{"compound": "cadmium mercury sulfide (CdHg₂S₃)", "space_group": "Cc", "system": "Se incorporated on the S sublattice (Se_S) (site 3 of 3), site fraction 1/18", "method": "WC", "remark": "doubtful: it includes the strain energy of another functional's geometry", "substitution energy [eV]": 0.15}
{"compound": "Rb-Au-Sn compound Rb₃AuSn₄", "space_group": "Pmmn", "system": "(100) facet, d_slab = 14.1 Å", "method": "HSE06", "electron affinity [eV]": 2.41}
{"compound": "hafnium tin platinum sulfide (HfSnPtS₆)", "space_group": "Cm", "method": "r²SCAN+D3(BJ)", "formation energy [eV/atom]": -0.96}
{"compound": "Co-Pt-Ni compound Co₂Pt₂Ni₃", "space_group": "I4/mmm", "method": "PBEsol", "lowest optical phonon at the zone centre (negative if imaginary) [cm⁻¹]": 72.89}
{"compound": "InSbS₃", "space_group": "C2/m", "method": "r²SCAN+D3(BJ)-ATM", "mean electron effective mass [m_e]": 0.47}
{"compound": "YZnPS", "space_group": "R-3m", "method": "rev-vdW-DF2", "volume [Å³/atom]": 21.6}
{"compound": "CsRbK₄O₂Cl₂", "space_group": "P4/m", "method": "PBEsol", "elastic Debye temperature [K]": 220.9}
{"compound": "Rh2O3(II)-type Fe2O3", "space_group": "Pbcn", "system": "(100) surface, 3.4 Å film", "method": "PBEsol+DMFT", "largest lasting moment of a d shell in the paramagnet [μB]": 4.674, "largest instantaneous moment of a d shell [μB]": 4.704}
{"compound": "chromium cobalt germanide (Cr₂CoGe)", "space_group": "F4̄3m", "system": "(110) facet, d_slab = 8.1 Å", "method": "PBEsol", "remark": "doubtful", "density of states within about 0.2 eV of the Fermi level [states/eV per atom]": 1.108, "spin polarisation near the Fermi level [%]": 59.68, "largest spin moment on one atom [μB]": 2.350}
{"compound": "Sr-Pd-Ag compound Sr₂PdAg", "space_group": "P2₁/m", "system": "(010) facet, d_slab = 4.6 Å", "method": "r²SCAN+SOC", "remark": "doubtful: it includes the strain energy of another functional's geometry", "surface energy [J/m2]": 0.66}
{"compound": "Ta-Nb-Pd compound TaNbPd₄", "space_group": "Cmmm", "method": "LDA", "remark": "doubtful: it includes the strain energy of another functional's geometry", "energy of mixing from TaPd2 and NbPd2 in the I4/mmm structure [meV/atom]": 0.396}
{"compound": "strontium metatantalate", "space_group": "P4/mmm", "system": "neutral Ta vacancy (V_Ta), 36-atom supercell", "method": "HLE16", "net spin moment of the cell [μB]": 1, "largest spin moment on one atom [μB]": 0.347}
{"compound": "Cr-Au-In compound CrAu₆In", "space_group": "P4/mmm", "system": "Fe incorporated on the Cr sublattice (Fe_Cr), site fraction 1/4", "method": "HSE06", "remark": "not the ground state", "net spin moment of the cell [μB]": 16.42, "largest spin moment on one atom [μB]": 4.168}
{"compound": "magnesium yttrium nitride (MgY₃N)", "space_group": "Pm3̄m", "method": "HSE06", "density of states within about 0.4 eV of the Fermi level [states/eV per atom]": 0.683}
{"compound": "CsMnInCl6", "space_group": "P312", "system": "(11-20) surface, 9.8 Å film", "method": "r²SCAN+rVV10", "largest spin moment on one atom [μB]": 4.574}
{"compound": "calcium magnesium sulfide (Ca₅MgS₆)", "space_group": "C2/m", "system": "(010) facet, d_slab = 5.9 Å", "method": "r²SCAN+D4", "surface energy [J/m2]": 1.14}